aqueous [Sr(C4H5O6)(H2O)7]⁺ (dodecahedral, singlet, ligand bound by 1 carboxyl O, protonated at alcohol O ×2 and carboxyl O; ligand, in any protonation state: L-tartrate) was studied in ωB97M-V/SMD//B3LYP-D4 with no outer waters, where its IAO charge on Sr equals 1.78 e, its IAO charge on the L-tartrate ligand equals -0.84 e, its mean IAO partial charge on the H₂O ligands equals 0.01 e and its IAO charge on the most positive H equals 0.424 e.